Calculations on TaNbW₂ (P2/m, monoclinic) (under uniaxial strain of -2% in the [100] direction) with PBE yield an average DOS within approximately ±0.2 eV of the Fermi level of 0.664 states/eV per atom.